DFT results

(100)-oriented SnMnTl2Te4 surface (I-42m), 4.2 Å film; MACE-MPA-0 (machine-learned potential) (remark: not the ground state); E_surf: 0.11 J m-2
NbHf2Al4C6 (R-3m), substitutional Hg impurity at the Al site (4-fold site), 1 in 16; HSE06; mean density of states in a window of roughly ±0.4 eV centred on EF: 0.157 states/eV per atom
Al6RhRuNb4 (P-3m1); LDA; mixing energy relative to Nb2RhAl3 and Nb2RuAl3 in the P63/mmc structure: -3.775 meV atom⁻¹
MoZr2Ge6 (C222); HSE06 (remark: doubtful: it includes the strain energy of another functional's geometry); ΔHf: -0.42 eV atom⁻¹
(010)-oriented PdNb3 surface (Cmmm), 8.7 Å film; PBEsol; mean density of states in a window of roughly ±0.2 eV centred on EF: 1.028 states/eV per atom
ordered Al2Se2.5S0.5 (Cm); LMBJ; conduction-band effective mass: 0.62 m_0
GaHg2AgSeS3 (Cm); PET-OMat-S (machine-learned potential); K0: 51 GPa
trilithium nitride (P6/mmm), substitutional O impurity at the N site, 1 in 8; BLYP+D3(BJ) (remark: doubtful: it includes the strain energy of another functional's geometry); substitution energy: -2.36 eV
TaHf2Se4Te2 (C2/m), isolated sheet, 1 layer; r2SCAN (remark: doubtful: it includes the strain energy of another functional's geometry); ΔHf: -1.10 eV atom⁻¹
Ni2TiSiGe (Fmm2); PBEsol+DMFT; calculated Eg: 0.00 eV
AlGa6Sb7 (Cm), substitutional Pb impurity at the Ga site (site 2 of 6), 1 in 18; HSE06; calculated largest spacing between adjacent energy levels near the Fermi level: 0.373 eV; calculated energy of the lowest unoccupied state relative to the highest occupied state: 0.000 eV
Mg2CdO3 (Cmc2_1); PBEsol; volume per atom: 13.0 Å3/atom